Simulation summary

| crystal | space group | system | lab value | functional | remark | result |
|---|---|---|---|---|---|---|
| CaLaPd₂Si₄ | Amm2 | - | - | N12 | - | DOS within ~0.2 eV of E_F 0.416 states/eV per atom |
| Ti₂NbWC₃ | Cm | - | - | LDA | doubtful: the average over energy may be far from the value at the Fermi level itself, and can even change the other way | DOS within ~0.2 eV of E_F 0.394 states/eV per atom |
| Zr₄CN | Cmmm | - | - | PBEsol | - | DOS within ~0.2 eV of E_F 0.637 states/eV per atom |
| Mg₂ZrAu | I4/mmm | using the Mg₂ZrCu cell parameters | - | PBEsol | - | DOS within ~0.2 eV of E_F 0.637 states/eV per atom; shear modulus (VRH average) 35.97 GPa; Hill-averaged Young's modulus 96.43 GPa; elastic stiffness c11 136.2 GPa; elastic stiffness c12 71.72 GPa; elastic stiffness c13 94.51 GPa |
| HfV₃C₃Si | R3m | using the HfTa₃C₃Si cell parameters | - | PBEsol | - | DOS within ~0.2 eV of E_F 0.824 states/eV per atom |
| ordered Hf₀.₅Ti₂.₅C₂ | P3m1 | - | - | MS-PBEl | - | DOS within ~0.2 eV of E_F 0.297 states/eV per atom |
| SrMgPd2Zn | I-4m2 | - | - | PBEsol | - | DOS within ~0.2 eV of E_F 0.365 states/eV per atom; shear modulus (VRH average) 26.71 GPa; Hill-averaged Young's modulus 71.62 GPa; elastic stiffness c11 101.1 GPa; elastic stiffness c12 48.12 GPa; elastic stiffness c13 68.23 GPa |
| SrPd₂In | Pmmn | - | - | r2SCAN | - | DOS within ~0.2 eV of E_F 0.345 states/eV per atom; E − E(P63/mmc) -2.23 meV atom⁻¹ |
| Heusler Co₂MnGa | Fm3̄m | - | ordered moment = 3 μB (L21, for Mn) | MGGAC | - | DOS within ~0.2 eV of E_F 0.683 states/eV per atom; average band velocity magnitude at E_F 2.307 10⁵ m/s; spin polarisation near the Fermi level 8.97 %; maximum spin magnetic moment on a single atom 3.121 μ_B |
| TaMo2B2 | P4/mbm | +2.4% biaxial strain in the (001) plane, other dimensions held | - | HISS | - | DOS within ~0.2 eV of E_F 0.387 states/eV per atom; ΔE vs. the undeformed cell 31.88 meV atom⁻¹; mean biaxial stress (tension positive) 17.37 GPa |
| TaCu₂Al | P4/mmm | - | - | HSE06 | doubtful | DOS within ~0.2 eV of E_F 0.403 states/eV per atom |
| ZrPoTe | P6₃mc | - | - | HSE06+D3(BJ) | - | DOS within ~0.2 eV of E_F 0.238 states/eV per atom |
| HfTaV2Ge2 | P4mm | - | - | r2SCAN | - | DOS within ~0.2 eV of E_F 0.357 states/eV per atom; shear modulus (VRH average) 74.20 GPa; Hill-averaged Young's modulus 196.4 GPa; elastic stiffness c11 239.3 GPa; elastic stiffness c12 204.5 GPa; elastic stiffness c13 104.6 GPa |
| Ag₆HgGa | P4/mmm | - | - | PBEsol | - | DOS within ~0.2 eV of E_F 0.318 states/eV per atom |
| TiMoSe₂Te₂ | P3m1 | under biaxial strain of +2.4% in the (0001) plane | - | rev-vdW-DF2 | doubtful: the average over energy may be far from the value at the Fermi level itself, and can even change the other way | DOS within ~0.2 eV of E_F 0.350 states/eV per atom |
| In₃GaBSb₅ | R3m | - | - | HSE06 | - | DOS within ~0.2 eV of E_F 0.037 states/eV per atom |